DFT results

ordered BeAl0.5Ga1.5O4 (Pm, no. 6) was studied in MACE-MPA-0 (machine-learned potential), where its formation energy equals -2.4 eV per atom.
Pt3Te2Se2S2 (P1) was studied in GGA-PBEsol, where its formation energy equals -0.4 eV per atom.
Within r²SCAN, Ge2BiSbTe5 (Cm, no. 8) (remark: doubtful: it includes the strain energy of another functional's geometry) is found to have a formation energy of -0.1 eV per atom.
Within vdW-DF-cx, TaNbAsP (Imm2) (remark: doubtful: it includes the strain energy of another functional's geometry) is found to have a formation energy of -0.8 eV per atom.
cesium cobalt trichloride (P6_3/mmc, no. 194) was studied in GGA-PBE, where its formation energy equals -1.2 eV per atom.
YScAl2N4 (Cmmm, no. 65) was studied in GGA-PBE, where its formation energy equals -1.2 eV per atom.
ordered InP0.4As0.2Sb0.4 (Cm, no. 8) was studied in PBE+D3(BJ) (remark: doubtful: it includes the strain energy of another functional's geometry), where its formation energy equals -0.1 eV per atom.
Measurements on MgSiO3 (R-3) find a formation enthalpy of -1486.6 kJ/mol (ilmenite, 298 K). Within revPBE+D3(BJ), akimotoite (MgSiO3) (R-3) (remark: doubtful: the cell isn't fully relaxed) is found to have a formation energy of -2.7 eV per atom.
NaAg3Ge2S6 (P1, no. 1) was studied in GGA-PBE, where its formation energy equals -0.4 eV per atom.
ordered Sn0.5Ge0.5InO3 (R3, no. 146) was studied in GGA-PBE, where its formation energy equals -1.3 eV per atom.
ordered Hf0.5Zr0.375Ti0.125S2 (P-3m1, no. 164) was studied in rev-vdW-DF2 (remark: doubtful: it includes the strain energy of another functional's geometry), where its formation energy equals -1.8 eV per atom.
Ge2Si5C5 (Cm, no. 8) was studied in r²SCAN, where its formation energy equals 0.5 eV per atom.
A sheet of WMoS4 (Cm) (1 layer) was studied in r²SCAN+D3(BJ), where its formation energy equals -0.9 eV per atom.
ordered NaMgSb0.5P0.5 (Cm, no. 8) was studied in BLYP (remark: doubtful: it includes the strain energy of another functional's geometry), where its formation energy equals -0.6 eV per atom.
TiGa3O6 (R3, no. 146) was studied in optB88-vdW (remark: doubtful: it includes the strain energy of another functional's geometry), where its formation energy equals -2.4 eV per atom.
ordered Ge1.25Si0.75C (Pm, no. 6) was studied in LDA (remark: doubtful: it includes the strain energy of another functional's geometry), where its formation energy equals 0.5 eV per atom.